a vacant Si site near the boundary between Si2N2O and a Si(001) substrate (d = 3.5 Å into Si from interface 1, 4 bonded Si neighbours) was studied in TASK (remark: one site in one model; shallow levels aren't counted; a nearby site is lower; a lower state of another sort isn't counted; a broken-symmetry spin state), where its stable charge state q for EF = EV (Si) equals 0.00 e and its defect charge state with the Fermi level at the Si conduction band edge equals -2 e.
a regular Si-Si bond with added OH near the interface of nitrided SiO2 on Si(001) (in the silicon, 1.2 Å away from interface 1) was studied in hybrid DFT (HSE06) (remark: one site in one model; shallow levels aren't counted; a lower structure may be missing), where its stable charge state q for EF = EV (Si) equals 1 e and its defect charge state with the Fermi level at the Si conduction band edge equals -1 e.